First-principles data

Task: estimate the GGA-PBE result for TaAlO4 (I41md) (under biaxial strain of -1.5% in the (001) plane).
Answer: lattice strain perpendicular to the (001) planes 0.987 %

Q: What does GGA-PBEsol give for cubic vacancy-ordered double perovskite Rb2TeI6?
A: The lowest zone-center optical phonon frequency (negative if imaginary) is -27.02 1/cm.

Task: estimate the LAK result for AuHfGe (P-62m) (P = 2 GPa).
Answer: DOS within ~0.2 eV of EF 0.610 states/eV per atom

Q: What does SevenNet-0 (machine-learned potential) give for NiVSi (F-43m)?
A: The Hill shear modulus is 39.43 GPa, the VRH Young's modulus is 109.9 GPa, the C11 is 215.0 GPa, the C12 is 149.0 GPa, the C44 is 44.44 GPa and the νH is 0.393.

Q: What does LDA give for MnNbB4 (Pmmm) (uniaxially strained by +3% along [010])?
A: The net spin moment is 0.00 Bohr magnetons per atom.

Q: What does GGA-PBE give for Hg3Mg5S4Se4 (R3m) (remark: doubtful: the gap is so narrow that the bands may be crossed or inverted)?
A: The calculated Eg is 0.08 eV.

Task: estimate the mBJ result for NbLaO4 (Cmmm).
Answer: hole effective mass mh* harmonically averaged over directions 1.496 m₀

Q: What does PET-MAD-S 1.6 (machine-learned potential) give for AlGa2Sc3N6 (P3m1)?
A: The lowest zone-center optical phonon frequency (negative if imaginary) is 65.19 1/cm.